First-principles data

monoclinic HfO2 in P21/c, S on O's site next to interstitial H
functional: DFT (r2SCAN)
remark: a level of S_O–H_i may be missing
binding energy E<sub>b</sub> (S<sub>O</sub> (q = +2) + H<sub>i</sub> (q = +1) -> (S<sub>O</sub>-H<sub>i</sub>) (q = +3), isolated defects minus complex): -0.02 eV
binding energy E<sub>b</sub> (S<sub>O</sub> (q = 0) + H<sub>i</sub> (q = +1) -> (S<sub>O</sub>-H<sub>i</sub>) (q = +1), isolated defects minus complex): 0.35 eV
binding energy E<sub>b</sub> (S<sub>O</sub> (q = 0) + H<sub>i</sub> (q = -1) -> (S<sub>O</sub>-H<sub>i</sub>) (q = -1), isolated defects minus complex): 0.34 eV